Simulation summary

| crystal | symmetry | system | method | remark | result |
|---|---|---|---|---|---|
| alpha-quartz silica | - | defect pair of zirconium substituting for silicon and interstitial lithium, charge 0, spin 1/2, about C2 symmetry, nucleus: Si with 4 O at 1.59 to 1.62 Å, 3.2 Å from the atom with the most spin, mean of 2 alike | DD-PBE0 on HSE06 geometries | - | net unpaired spin inside the atomic Voronoi polyhedron 0.003 electrons |
| monoclinic hafnium oxide | - | defect pair of fluorine substituting for oxygen and titanium substituting for hafnium, charge 0, spin 1/2, on the O site with 3 Hf at a mean 2.08 Å, about C1 symmetry, nucleus: Hf with 7 O at 2.05 to 2.26 Å, 3.57 Å from the atom with the most spin | r2SCAN on HSE06 geometries | - | net unpaired spin inside the atomic Voronoi polyhedron 0.002 electrons |
| α-Al2O3 | R-3c | Hf on Al's site next to Si on Al's site, charge -1, spin 1/2, about C3 symmetry, nucleus: Hf with 6 O at 1.99 to 2.22 Å, part of the defect, 2.66 Å from the atom with the most spin | PBEsol on HSE06 geometries | this charge is never the stable one | net unpaired spin inside the atomic Voronoi polyhedron 0.051 electrons |
| monoclinic zirconia | - | defect pair of gallium substituting for zirconium and germanium substituting for zirconium, charge 0, spin 1/2, about C1 symmetry, nucleus: Zr with 7 O at 2.02 to 2.37 Å, 2.37 Å from the atom with the most spin | HSE | a lower, rearranged state exists | net unpaired spin inside the atomic Voronoi polyhedron 0.002 electrons; site-projected net spin of p character (PAW sphere) 0.001 electrons; d-projected spin magnetization within the atom's PAW sphere -0.001 electrons |
| 4H-silicon carbide | - | defect pair of a carbon-on-silicon antisite and magnesium substituting for silicon, 4H polytype, charge 0, spin 1, on the hexagonal site of Si and the quasi-cubic site of Si, about C1 symmetry, nucleus: Si with 4 C at 1.82 to 1.89 Å, 1.86 Å from the atom with the most spin | r2SCAN on HSE06 geometries | the ground state is unsure | net unpaired spin inside the atomic Voronoi polyhedron 0.006 electrons |
| wurtzite GaN | P63mc | Fe on Ga's site next to Mg on Ga's site, charge -1, spin 5/2, about Cs symmetry, nucleus: Mg with 4 N at 2.03 to 2.05 Å, part of the defect, 3.16 Å from the atom with the most spin | DD-PBE0 on HSE06 geometries | - | net unpaired spin inside the atomic Voronoi polyhedron 0.009 electrons |
| zinc-blende SiGe | F-43m, No. 216 | palladium substituting for silicon, an ordered alloy, charge -1, spin 1/2, about C1 symmetry, nucleus: Ge with 4 Si at 2.40 Å, 5.96 Å from the atom with the most spin | r2SCAN on HSE06 geometries | not the lowest state that a search found; the ground state is unsure; sensitive to the k-mesh | net unpaired spin inside the atomic Voronoi polyhedron 0.028 electrons |
| sinoite (disilicon dinitride oxide) | - | bismuth substituting for silicon, charge 0, spin 1/2, about C1 symmetry, nucleus: Si with 1 O at 1.63 Å and 3 N at 1.68 to 1.72 Å, 4.67 Å from the atom with the most spin | DD-PBE0 on HSE06 geometries | - | net unpaired spin inside the atomic Voronoi polyhedron 0.003 electrons |
| silicon (Si) | - | defect pair of substitutional gold and substitutional gallium, charge 0, spin 1, about C3v symmetry, nucleus: Si with 3 Si at 2.34 to 2.36 Å and 1 Au at 2.42 Å, 2.42 Å from the atom with the most spin, mean of 3 alike | HSE | the ground state is unsure | net unpaired spin inside the atomic Voronoi polyhedron 0.257 electrons; s-projected spin magnetization within the atom's PAW sphere 0.011 electrons; site-projected net spin of p character (PAW sphere) 0.095 electrons; d-projected spin magnetization within the atom's PAW sphere 0.004 electrons |
| zirconium silicate (ZrSiO4) | I41/amd, No. 141 | aluminum substituting for silicon, charge 0, spin 1/2, about Cs symmetry, nucleus: Si with 4 O at 1.62 to 1.63 Å, 3.55 Å from the atom with the most spin, mean of 2 alike | HSE | a lower, rearranged state exists | net unpaired spin inside the atomic Voronoi polyhedron 0.000 electrons |
| zircon-type hafnium silicate | - | antimony substituting for hafnium, charge -2, spin 1/2, about D2d symmetry, nucleus: Hf with 8 O at 2.03 to 2.39 Å, 3.64 Å from the atom with the most spin, mean of 4 alike | DD-PBE0 on HSE06 geometries | this charge is never the stable one | net unpaired spin inside the atomic Voronoi polyhedron 0.013 electrons |
| HZO (HfZrO4) | Pc, No. 7 | defect pair of aluminum substituting for hafnium and titanium substituting for hafnium, polar orthorhombic phase, Hf and Zr in alternate (001) planes, charge 0, spin 1/2, about C1 symmetry, nucleus: Ti with 7 O at 1.84 to 2.71 Å, part of the defect, 2.71 Å from the atom with the most spin | r2SCAN on HSE06 geometries | a lower, rearranged state exists | net unpaired spin inside the atomic Voronoi polyhedron -0.005 electrons |
| cassiterite (tin dioxide) | - | defect pair of zinc substituting for tin and zinc substituting for tin, charge -3, spin 1/2, about Cs symmetry, nucleus: Sn with 6 O at 2.01 to 2.10 Å, 3.69 Å from the atom with the most spin | DD-PBE0 on HSE06 geometries | - | net unpaired spin inside the atomic Voronoi polyhedron 0.000 electrons |
| rutile titanium dioxide | P42/mnm, No. 136 | tantalum substituting for titanium, charge 0, spin 1/2, about C2v symmetry, nucleus: Ta with 6 O at 1.96 to 1.99 Å, part of the defect, 8.86 Å from the atom with the most spin | PBEsol on HSE06 geometries | the defect's images may have set the spin's place | net unpaired spin inside the atomic Voronoi polyhedron 0.003 electrons |
| germanium (Ge) | - | substitutional copper, at the measured lattice, charge -1, spin 1, about C3v symmetry, nucleus: Ge with 4 Ge at 2.45 to 2.46 Å, 6.15 Å from the atom with the most spin, mean of 6 alike | PBEsol on HSE06 geometries | the ground state is unsure; probably depends on the cell's size; sensitive to the k-mesh | net unpaired spin inside the atomic Voronoi polyhedron 0.030 electrons |
| indium phosphide (InP) | - | defect pair of magnesium substituting for indium and the phosphorus vacancy, charge +1, spin 1/2, about C3v symmetry, nucleus: In with 4 P at 2.55 to 2.59 Å, 4.02 Å from the atom with the most spin, mean of 6 alike | HSE | this charge is never the stable one | net unpaired spin inside the atomic Voronoi polyhedron 0.006 electrons; s-projected spin magnetization within the atom's PAW sphere 0.002 electrons; site-projected net spin of p character (PAW sphere) 0.003 electrons; d-projected spin magnetization within the atom's PAW sphere 0.001 electrons |